Within r2SCAN-D4//ωB97X-D3(BJ), gaseous BBr3(SMe2) (name: tribromo(dimethyl sulfide)boron) (remark: not checked against measurements; DFT may falsely share the charge between the ion's pieces) is found to have an adiabatic ionization energy (the cation is in loosely held pieces) of 8.63 eV.

Within RPBE ΔSCF on r2SCAN+rVV10 geometries, an S atom (in CH3S; bonded to C, and to 3 Co of the surface) of reacted MeSH (split into CH3S (on Co) and H (on Co)) on clean (0001) surface of cobalt (adsorption density 1.19 nm⁻²) (remark: its lab check passed, but had no case like this; other products may be lower) is found to have a core-level S 2p3/2 binding energy (from the Fermi level, calibrated to one measured line) of 162.34 eV.

dissociative ionization of gas-phase SiFClBr by electron impact to give SiFCl⁺ + Br + 2e⁻ was studied in r2SCAN-D4//ωB97X-D3(BJ) (remark: not checked against measurements), where its thermochemical threshold energy at 0 K equals 12.22 eV.

Within r2SCAN+rVV10 on rev-vdW-DF2 geometries, an ordered monolayer of the carboxylic acid C3H6O2 (R-COOH → RCOO* + H*, R = ethyl, H* on a surface anion) on bare monoclinic HfO2(001) (2.53 molecules per nm², 2 per cell) (remark: this kind of calculation missed its lab check; such changes were mostly too negative; includes a rearrangement of the surface) is found to have a change in work function on coating (the step in the vacuum level, with no band bending) of -1.78 eV.

fcc Rh Σ11 (113)[1-10] symmetric tilt grain boundary containing Ni solute (areal solute density 1/0.84 nm⁻²) was studied in GGA-PBEsol (remark: only its sign in r2SCAN was checked against measurements), where its Rice-Wang change in the work of separation per solute atom (negative if embrittling) (solute at its most stable site on either fracture surface) equals -0.22 eV.

SbH3 on α-cristobalite SiO2(101) with 4.9 single silanols per nm² (intact molecule, surface coverage 0.61 nm^-2) was studied in HSE06-D3//r2SCAN+rVV10 (remark: the same calculation in r2SCAN+rVV10 missed its lab check), where its adsorption energy (negative if bound) equals -0.36 eV.

Within scalar-relativistic Hartree-Fock, the V + Ir system (two neutral atoms in free space) (lowest-lying state found, measured from the free-atom dissociation limit) (remark: not checked against measurements; lacks spin-orbit coupling, which matters here) is found to have an interaction energy (1 Å apart) of 138.8 eV, an interaction energy (1.1 Å apart) of 84.78 eV, an interaction energy (1.2 Å apart) of 51.64 eV, an interaction energy (1.3 Å apart) of 31.39 eV, an interaction energy (1.4 Å apart) of 19.33 eV and an interaction energy (1.5 Å apart) of 12.21 eV.

Within ωB97M-V/SMD//B3LYP-D4, the intermediate for Si-O bond breaking in aqueous HF etching of SiO2 (cluster model Si(OSiH3)F2-OSiH3) (no further explicit waters, etchant at 1 mol/L, associative path; at this point: adduct) is found to have a Si-O Wiberg bond order (bond to the leaving group) of 0.34, an intrinsic atomic orbital charge on the central Si of 2.05 e and an intrinsic atomic orbital charge on the leaving O of -0.81 e.

Within r2SCAN+rVV10, polar o-Hf0.5Zr0.5O2 with 12.5% of the cations replaced by Sc and 3.12% of the O sites left vacant as compensation (fully relaxed, single Hf14Zr14Sc4O62 SQS) (remark: not checked against measurements) is found to have a mean optical permittivity of 4.80.

Within LAK on r2SCAN geometries, an O atom (bonded to 2 In and 1 Zn; 3.17 Å from the defect) at an O vacancy (charge 0; the missing O was bonded to 1 In, 1 Ga and 1 Zn; nearest metals In at 1.4 Å, Ga at 1.4 Å, Zn at 2.6 Å, Zn at 3.4 Å and Zn at 3.5 Å) in underdense amorphous InGaZnO4 of density 5.24 g/cm³ (remark: such values missed their lab check; a learned potential made the glass; the sign means little, as η is near 1) is found to have a quadrupole coupling C_Q of ¹⁷O of 5.02 MHz.

Within harmonic transition-state theory on rev-vdW-DF2, the reaction CCH2CH2CHCCH2CHC* + O* → CCH2CH2CCCH2CHC* + OH* on Ir(211) (remark: this method missed its lab check on barriers) is found to have a log10 of the forward rate constant in s⁻¹ (200 °C, per site at unit coverages) of -0.1, a log10 of the forward rate constant in s⁻¹ (300 °C, per site at unit coverages) of 2.2, a log10 of the forward rate constant in s⁻¹ (400 °C, per site at unit coverages) of 3.9 and a log10 of the backward rate constant in s⁻¹ (300 °C, per site at unit coverages) of -1.4.

an anatase TiO2 supercell of 16 formula units with 2 Ti replaced by Gd and 1 O vacancy (lowest-energy config. found, stress = 0, SG P1, ideal anatase axes, a ≤ b, single domain, const. strain, T = 0 K) was studied in DFT-LDA (remark: the same calculation in r2SCAN+rVV10 missed its lab check; the anatase cell is probably only metastable; the cell is polar, so this may be a frozen ferroelectric's response), where its mean static permittivity equals 41.0, its static permittivity along a equals 37.4, its static permittivity along b equals 64.4 and its static permittivity along c equals 21.2.

interstitial hydrogen in amorphous indium gallium zinc oxide (In:Ga:Zn = 1:3:6) (154-atom model no. 3) was studied in HSE06 (relaxed in HSE06) + transition-state theory with r2SCAN prefactors (remark: a learned potential made the glass; the activation energy is too high, to judge by measurements), where its activation energy of the defect's diffusivity (charge +1, 100 to 400 °C) equals 1.13 eV and its log10 of the diffusivity's Arrhenius prefactor in cm²/s (charge +1, 100 to 400 °C) equals -2.0.

Si-O bond breaking by HF(aq) in SiO2 modeled as a Si(OSiH3)(OH)2-OH cluster (1 M etchant, 3 more waters treated explicitly, associative channel) was studied in DLPNO-CCSD(T)/CBS//B3LYP-D4 plus ωB97M-V/SMD solvation (remark: this method missed its lab check; the change with temperature is unreliable), where its log10 of the Eyring rate per bond in s⁻¹ (80 °C, 1 mol/L of etchant) equals 1.5.

the H-terminated Si(111) surface, one H atop each top Si atom, after F substitution of 0.9 H nm⁻² (lateral cell area of 1.15 nm²) was studied in r2SCAN+rVV10, where its mean Bader charge before the modification (surface Si bonded to 1 F of the added atoms) equals 0.67 e, its mean Bader charge after the modification (surface Si bonded to 1 F of the added atoms) equals 0.79 e, its mean length of the intact back bonds to Si before the modification (surface Si bonded to 1 F of the added atoms) equals 2.346 Å and its mean length of the intact back bonds to Si after the modification (surface Si bonded to 1 F of the added atoms) equals 2.346 Å.

Within r2SCAN+rVV10, MeNCH2 adsorbed on hydroxylated α-Al2O3(0001), with 15.3 bridging OH per nm² (intact molecule, surface coverage 0.73 nm^-2) is found to have a deformation energy of the surface of 0.07 eV, a deformation energy of the adsorbate of 0.01 eV, an interaction energy of the deformed adsorbate and surface of -0.59 eV and a nonlocal dispersion term of the adsorption energy of -0.18 eV.

the gas-phase reaction e + RuF(CO)3 → Ru(CO)3 + F⁺ + 2e was studied in CCSD(T)//ωB97X-D3(BJ) (remark: not checked against measurements), where its thermochemical threshold energy at 0 K equals 21.50 eV.

The reaction Si-O + H2O → Si-OH + H-O of one molecule with one Si-O bond in porous low-k organosilicate glass (SiCOH) with two methyl groups per three Si atoms (simulated as Si27C18O45H54) (one representative site, d(Si–O) = 1.63 Å, ∠Si–O–Si = 133°, attacked Si bound to 3 O + 1 C, leaving O to 2 Si) was studied in r2SCAN+rVV10 (remark: barely checked against measurements; the glass is a bond-switching model; probably about 0.2 eV too low, to judge by coupled cluster on molecules), where its transition-state energy (relative to the free gas and the empty glass) equals 1.39 eV and its activation barrier (from the molecule's lowest state beside the bond) equals 1.76 eV.

A tantalum interstitial (Ta_i) in alpha-gallia was studied in HSE, where its distance from the Ta atom to its nearest neighbour, O (charge +5) equals 1.86 Å and its distance from the Ta atom to its nearest neighbour, O (charge +3) equals 1.90 Å.

Within transition-state theory on optB88-vdW//r2SCAN+rVV10, the reaction Mo(MeCp)(CO)2(NO) → O* + C8H7MoNO2* (Mo(MeCp)(CO)2(NO) = dicarbonyl(methylcyclopentadienyl)(nitrosyl)molybdenum) at a full inhibitor layer of butanethiol (bound by BuSH → C4H9* + S* + ½ H2; 2.7 per nm²) on bare tungsten(110) (at a gas pressure of 10 Pa, in a 1.48 nm² simulation cell) (remark: not checked against measurements; from a constrained structure, not a true saddle; its electronic state is in doubt; the inhibitors move aside, over an unknown barrier; the top may be a constrained point on the way into the layer; with estimated vibrations) is found to have a Arrhenius activation energy of the reaction from the adsorbed state (250 °C) of 0.83 eV, a log10 of the rate constant of the reaction from the adsorbed state in s⁻¹ (250 °C) of 4.1, a log10 of the reverse rate constant in s⁻¹ (250 °C) of -28.9 and a log10 of the reaction probability per collision (250 °C) of -5.8.

Within LC-ωPBE-D3(BJ)/SMD//B3LYP-D4, the aqueous cleavage of the Si-Ge bond of SiH(OH)2-GeH3 (a cluster model of SiGe) by HF (3 further explicit waters, etchant at 1 mol/L, associative path) (remark: this method missed its lab check) is found to have a Gibbs energy of the reactant complex relative to the separated reactants (25 °C) of 19.3 kJ/mol, a Gibbs energy of the first transition state relative to the separated reactants (Si-F forms and 2 H transfers, 25 °C) of 52.8 kJ/mol, a Gibbs energy of the first intermediate relative to the separated reactants (adduct, 25 °C) of 50.1 kJ/mol, a Gibbs energy of the second transition state relative to the separated reactants (Si-Ge breaks, 25 °C) of 74.0 kJ/mol, a Gibbs energy of the second intermediate relative to the separated reactants (with the bond broken and a new group on the center, 25 °C) of 51.0 kJ/mol and a Gibbs energy of the product complex relative to the separated reactants (25 °C) of -95.4 kJ/mol.

A Zn atom (bonded to 4 O; 2.98 Å from the defect) at an O vacancy holding one H (charge +1; as H on metal; the missing O was bonded to 2 In and 1 Zn; nearest metals In at 1.9 Å, In at 2.2 Å, Zn at 3.0 Å, Ga at 3.2 Å and In at 3.7 Å) in amorphous In-Ga-Zn oxide (In:Ga:Zn = 3:1:1) was studied in r²SCAN (remark: such values missed their lab check; a learned potential made the glass; includes a lasting rearrangement of the glass), where its quadrupole coupling C_Q of ⁶⁷Zn equals -23.8 MHz and its field-gradient asymmetry η equals 0.55.

Within HSE06 ΔSCF on r2SCAN+rVV10 geometries, a surface F atom (bonded to Al, and to Al of the adsorbate; level with the adsorbate-free surface's top heavy atom; one of 2 alike) beside reacted AlCl3 (split into AlCl2 (on Al and F) and Cl (on Al)) on F/AlN(0001) at θ = 0.75 F per surface Al (adsorption density 1.00 nm⁻²) (remark: its lab check passed, but had no case like this; the slab has an unscreened polarization field; the slab's own field lowers the top's lines by roughly 0.55 eV against the substrate's; other products may be lower) is found to have a core-level F 1s binding energy (from the vacuum level of the adsorbate-free surface, calibrated to one measured line) of 693.68 eV.

Within DD-PBE0 on HSE06 geometries, indium-site cobalt (Co_In) in cubic indium sesquioxide (charge +1, spin 1/2, on the In site with 6 O at a mean 2.18 Å, about S6 symmetry, nucleus: In with 6 O at 2.17 to 2.21 Å, 5.07 Å from the atom with the most spin, mean of 6 alike) (remark: the isotropic part lacks core polarization) is found to have an isotropic ¹¹⁵In hyperfine coupling a of 2.01 MHz and an axial ¹¹⁵In hyperfine coupling b (A∥ = a + 2b) of 0.13 MHz.

Within rev-vdW-DF2, Si2H6(ads) → SiH3SiH2(ads) + H(ads) on Ru(0001) at a Si precoverage of 11.8 nm⁻² (simulation cell of 1.02 nm² in the surface plane) (remark: this method missed its lab check on clean surfaces' barriers; the surface itself rearranges; the layer rearranges into a lower form than its reference; the layer has a lower arrangement that the search missed) is found to have a reverse activation barrier from the separately adsorbed products of 1.74 eV.

an adlayer of AlCl on Ni(111) (0.85 nm² cell) was studied in rev-vdW-DF2, where its work function (5.9 per nm²) equals 5.21 eV, its mean Bader charge per adsorbate (5.9 per nm²) equals 1.01 e, its work function (7.1 per nm²) equals 4.64 eV, its mean Bader charge per adsorbate (7.1 per nm²) equals 0.96 e, its work function (8.3 per nm²) equals 5.11 eV and its mean Bader charge per adsorbate (8.3 per nm²) equals 1.02 e.

a slab model of the monoclinic HfO2 (-111) surface (P21/c, free-standing, 6 cation layers) (bare, doped with 1 La for Hf and 1 interstitial H per 44 Å² cell, dopants in the outermost cation layer) was studied in LDA on r2SCAN+rVV10 geometries (remark: not checked against measurements), where its solution energy (taking up hexagonal La2O3 and H2O and giving off monoclinic HfO2) equals -2.070 eV per La and its change on doping in the vacuum-level step (face near the dopants minus far face) equals -1.37 eV.

A free-standing 1.73 nm thick (0001) film of Os (P63/mmc) (8 atomic layers, 300 K, current along [11-20]) was studied in r²SCAN (remark: not checked against measurements), where its ballistic conductance per width equals 29.5 G₀/nm, its ballistic conductance per cross-sectional area equals 1.32 ×10¹⁵ S/m², its ratio to the bulk's ballistic conductance per area equals 1.13 and its ratio to the bulk's conductivity (at the same constant relaxation time) equals 1.01.

An O atom (bonded to 2 In, 1 Ga and 1 Zn; to 1 In, 1 Ga and 1 Zn without the defect; 3.24 Å from the defect) at interstitial H (charge -1; as a hydroxyl; nearest metals Ga at 2.4 Å, In at 2.6 Å, In at 2.7 Å, In at 3.2 Å and In at 3.2 Å) in amorphous In-Ga-Zn oxide (In:Ga:Zn = 2:2:1) was studied in r²SCAN (remark: not checked against measurements; a learned potential made the glass; metals trap two of the electrons, and in HSE06 such forms are almost never as stable as charge +1; includes a lasting rearrangement of the glass; without the cell's charged background, about 0.2 eV higher per unit of positive charge; with the core hole its sign may differ), where its initial-state O 1s binding-energy shift (relative to its element's mean in the defect-free film) equals -0.33 eV and its initial-state O 1s binding-energy shift (relative to the same atom without the defect) equals -0.06 eV.

the reaction Mo(PhEt)2(g) + 2 chd(g) → Mo(s) + 2 cyclo[C(CHCH2)CHCHCHCHCH](g) + 2 cyclo[CH2CH2CH2CH2CHCH](g) (PhEt: ethylbenzene, chd: 1,3-cyclohexadiene) was studied in rev-vdW-DF2 (remark: this method missed its lab check, putting depositions too far uphill), where its electronic reaction energy equals -1.18 eV, its reaction free energy with each gas at 1 bar (200 °C) equals -2.10 eV, its reaction free energy with each gas at 1 bar (300 °C) equals -2.29 eV and its reaction free energy with each gas at 1 bar (400 °C) equals -2.48 eV.

one hydrogen atom introduced into the amorphous W2N structure (in one cell, at the highest saddle of the easiest endless path, with nearby atoms W 1.88, W 1.91, W 2.01, W 2.36 Å away) was studied in r²SCAN (remark: a learned potential made the glass), where its Bader charge of H equals -0.45 e, its rough partial volume of H equals 2.1 Å³ and its largest displacement of a host atom (one of W) equals 0.22 Å.

A Zn atom (bonded to 4 O; 3.89 Å from the defect) at an O vacancy holding one H (charge +1; as H on metal; the missing O was bonded to 1 In and 2 Zn; nearest metals Zn at 1.8 Å, In at 2.0 Å, Zn at 3.0 Å, Zn at 3.1 Å and Ga at 3.1 Å) in amorphous phase of In-Ga-Zn-O with 1:1:4 cation stoichiometry was studied in r²SCAN (remark: not checked against measurements; a learned potential made the glass; without the cell's charged background, about 0.2 eV higher per unit of positive charge; with the core hole its sign may differ), where its initial-state Zn 1s binding-energy shift (relative to its element's mean in the defect-free film) equals 0.39 eV and its initial-state Zn 1s binding-energy shift (relative to the same atom without the defect) equals 0.09 eV.